First-principles data

We ran r2SCAN+rVV10 on hexagonal HfB$_{2}$(10$\bar{1}$1) deposited on hexagonal BeO(11$\bar{2}$0) (remark: this method failed a lab check: work of separation) and found that its work of separation is 0.54 J/m².

We ran HSE06+SOC on the interface of Hg$_{x}$Mg$_{1-x}$S (x = 0.0625) with ZnS$_{1-x}$Se$_{x}$ (x = 0.8125), strained to GaAs (001) and found that its CBM of ZnS$_{0.1875}$Se$_{0.8125}$ relative to Hg$_{0.0625}$Mg$_{0.9375}$S is -0.122 eV, its VBM of Hg$_{0.0625}$Mg$_{0.9375}$S relative to ZnS$_{0.1875}$Se$_{0.8125}$ is -1.289 eV, its calculated energy gap of Hg$_{0.0625}$Mg$_{0.9375}$S is 3.809 eV and its calculated energy gap of ZnS$_{0.1875}$Se$_{0.8125}$ is 2.399 eV.

We ran r2SCAN with HSE06 band edges on crystalline Nb$_{3}$HfN$_{4}$ on a-HfO$_{2}$ (remark: a learned potential made the glass; doubtful) and found that its p-SBH is 4.386 eV.

When orthorhombic PtSi(101) deposited on rhombohedral Ba$_{2}$NF(0001) is calculated with r2SCAN+rVV10, the shortest nearest-neighbor distance across the interface is 1.74 angstrom and the interface dipole barrier is 2.15 eV.

We ran r2SCAN+rVV10 with HSE06 band edges on an orthorhombic Pd$_{2}$B(010) contact on orthorhombic CsO(011) (remark: this method failed a lab check: a barrier's change between two metals on one substrate) and found that its n-SBH is 2.33 eV and its p-SBH is 0.90 eV.

When Sn(100) deposited on TiSi-terminated Mn5Si3-type Ti$_{5}$Si$_{3}$(0001) is calculated with r2SCAN+rVV10, the work of separation is 1.63 J/m², the W$_{adh}$ (upper limit 2 × metal surface energy) is 1.19 J/m², the contact angle θ is 0 degrees and the interlayer distance at the interface is 2.39 angstrom.

When amorphous SiO2 on monolayer WSe2 is calculated with r2SCAN with hybrid band edges (remark: a learned potential made the glass; this method failed its lab check), the conduction-band offset ΔE$_{c}$ (SiO$_{2}$ minus WSe$_{2}$) is 2.394 eV and the valence-band offset ΔE$_{v}$ (barrier for holes from WSe$_{2}$ into SiO$_{2}$) is 5.673 eV.

We ran r2SCAN+rVV10 with HSE06 band edges on a rhombohedral PtCoO$_{2}$(01$\bar{1}$2) contact on cubic GaAs(110) (remark: this method failed a lab check: a barrier's change between two metals on one substrate) and found that its n-SBH is 0.65 eV and its p-SBH is 0.65 eV.

When the 4H-SiC/a-Ba$_{0.5}$Ta$_{0.5}$O$_{1.27}$N$_{0.32}$ interface is calculated with r2SCAN meta-GGA (remark: a learned potential made the glass), the dielectric layer mass density is 6.151 g cm⁻³ and the electronic dielectric constant of the gate insulator is 3.596.

When amorphous SiO$_{2}$/largely crystalline HfO$_{2}$ with a mixed oxide layer of 50% Ba and 50% Y is calculated with r2SCAN meta-GGA (remark: a learned potential made the glass), the ΔV$_{T}$ is -1.091 V, the extra thickness is 2.862 angstrom and the formation energy per cation from the crystalline oxide is -0.833 eV.

We ran HSE06 hybrid DFT on H as an interstitial at the interface of C54-TiSi2(010) on Si(001) (1.35×10¹⁴ per cm²) (remark: an idealized interface; the same calculation in r2SCAN failed its lab check) and found that its change in n-type Schottky barrier height (doped − undoped) is -0.04 eV.

We ran r2SCAN with HSE06 band edges on Mo3Ga on CdS(000-1) (remark: this method failed its lab check) and found that its n-SBH is 0.61 eV and its p-SBH is 1.56 eV.